Computed values

compound; symmetry; method; result
rhombohedral intermetallic Y2MnIr3; R-3m; DFT-r2SCAN; heat of formation -0.83 eV/atom
cubic Li4Be3(AsO4)3Cl; P-43n; DFT-r2SCAN; "mean Bader basin volume V_Bader of Li 3.3 Å³; mean Bader basin volume V_Bader of Be 1.4 Å³; mean Bader basin volume V_Bader of As 7.6 Å³; mean Bader basin volume V_Bader of O 16.4 Å³; mean Bader basin volume V_Bader of Cl 41.2 Å³"
rhombohedral titanium palladium nitride Ti2PdN; R3m; DFT-r2SCAN; "mean Bader effective charge QB of Ti 1.48 e; mean Bader effective charge QB of Pd -1.07 e; mean Bader effective charge QB of N -1.89 e"
tetragonal cesium vanadium oxide Cs2V4O9; P42/m; r2SCAN+U; "Cs 5p orbital occupancy per atom 6.0; occupied Cs 5p band centre relative to the VBM -7.99 eV; V 3d orbital occupancy per atom 3.0; occupied V 3d band centre relative to the VBM -3.41 eV; O 2p orbital occupancy per atom 4.9; occupied O 2p band centre relative to the VBM -3.88 eV"
tetragonal intermetallic NbRuPd2; P4/mmm; DFT-r2SCAN; "intensity reflection coefficient at 450 nm 64 %; intensity reflection coefficient at 550 nm 65 %; intensity reflection coefficient at 633 nm 66 %; intensity reflection coefficient at 650 nm 66 %"
orthorhombic platinum tin sulfide PtSnS; Pca21; DFT-r2SCAN; "main component Vzz of the EFG tensor at Sn 20.3 ×10²¹ V/m²; quadrupole asymmetry parameter for tin 0.03; main component Vzz of the EFG tensor at S -1.46 ×10²¹ V/m²; quadrupole asymmetry parameter for sulfur 0.72; size of the S NMR quadrupolar coupling CQ 2.44 MHz; highest S NQR frequency 1.32 MHz"
La2YSnO; P4/mmm; DFT-r2SCAN; "main component Vzz of the EFG tensor at Sn -8.18 ×10²¹ V/m²; quadrupole asymmetry parameter for tin 0.00; main component Vzz of the EFG tensor at O -0.79 ×10²¹ V/m²; quadrupole asymmetry parameter for oxygen 0.00; size of the O NMR quadrupolar coupling CQ 0.490 MHz; highest O NQR frequency 0.147 MHz"
orthorhombic uranium iron boride UFeB4; Pbam; DFT-r2SCAN; "local magnetic moment on U 1.28 μB; local magnetic moment on Fe 1.35 μB"